- MgLaPd [C2/m], at 2 GPa: r2SCAN unit cell dimension a 11.62 angstrom, unit-cell parameter b 4.693 angstrom, unit-cell parameter c 5.439 angstrom, density ρ 6.158 g/cc, average nearest-neighbor distance ⟨d<sub>NN</sub>⟩ 2.754 angstrom, average distance from the Pd site to its 9 nearest neighbors 2.927 angstrom
- Cu<sub>3</sub>IrTa<sub>4</sub> [Pmmm]: PBEsol N(E) within ~0.2 eV of E<sub>F</sub> 0.735 states/eV per atom, VRH shear modulus G 66.07 GPa, Hill Young's modulus E<sub>H</sub> 180.1 GPa, Poisson's ratio (Hill) 0.363, longitudinal sound velocity v<sub>l</sub> (polycrystalline) 4.449 km/s, transverse acoustic velocity v<sub>T</sub> in polycrystalline form 2.064 km/s
- Bi<sub>2</sub>In<sub>7</sub> [P-31m]: PBEsol (remark: doubtful) N(E) within ~0.2 eV of E<sub>F</sub> 0.475 states/eV per atom
- Sc<sub>2</sub>SeTe<sub>2</sub> [Immm]: MS-PBEl average volume per atom 29.0 Å³/atom
- C<sub>6</sub>F<sub>4</sub>I<sub>2</sub> [P2<sub>1</sub>/c], +2% biaxial strain parallel to (001): rVV10 calculated E<sub>g</sub>^dir 2.518 eV
- Rb2Al2As2O [C2/m]: MACE-MPA-0 (machine-learned potential) average volume per atom 24.6 Å³/atom
- O<sub>6</sub>Pb<sub>3</sub>Se [R-3]: PBEsol (remark: doubtful: two programs disagree under PBEsol) average volume per atom 14.5 Å³/atom
- CoO<sub>3</sub>Zr [R-3]: HSE06 net magnetization 0.60 Bohr magnetons per atom
- CoNNbO [P4/nmm]: HSE06 lowest zone-center optical phonon frequency (negative if imaginary) -311.8 cm-1
- Ge<sub>2</sub>O<sub>8</sub>SiSn [Imm2]: rigid-ion Morse (force field) average volume per atom 9.8 Å³/atom
- O<sub>5</sub>Sc<sub>2</sub>Sr<sub>2</sub> [P4/mmm], -2% uniaxial strain parallel to [100]: rigid-ion Morse (force field) E(ε) − E(0) 1.810 meV/atom, stress along the uniaxial loading direction (positive for tension) -1.860 GPa
- CoPtRhTa [Pmmm], -0.5% uniaxial strain parallel to [001]: SevenNet-0 (machine-learned potential) average volume per atom 14.4 Å³/atom
- Nb3VPt4Si4 [Pm]: r2SCAN average volume per atom 15.0 Å³/atom
- F<sub>6</sub>NiRu [P312]: PBEsol average volume per atom 11.4 Å³/atom
- CaO<sub>8</sub>Pd<sub>4</sub> [R-3m], +1.5% biaxial strain parallel to (0001): r2SCAN+rVV10 (remark: doubtful: the average over energy may be far from the value at the Fermi level itself, and can even change the other way) N(E) within ~0.4 eV of E<sub>F</sub> 0.726 states/eV per atom
- MnFe5PtNi [Amm2]: WC (remark: doubtful: it includes the strain energy of another functional's geometry) formation energy 0.05 eV/atom